compound	case	theory	remark	core-level Hf 4f7/2 binding energy (from the vacuum level of the adsorbate-free surface, calibrated to one measured line) [eV]
hydroxylated monoclinic HfO2(-111), with 2.3 terminal OH, 2.3 bridging OH and 2.3 H2O per nm²	surface Hf atom (bonded to 6 O, and to N of the adsorbate; 1.9 Å below the adsorbate-free surface's top heavy atom) beside the adsorbed product of the step O-H* + SiH(NMe2)3 → O-SiH(NMe2)2* + HNMe2, coverage 0.76 per nm²	HSE06 ΔSCF on r2SCAN+rVV10 geometries	its lab check passed, but had no case like this; its calibration, in a metal, may not carry over; the product may have lower forms; less sure for a transition metal in a compound	21.04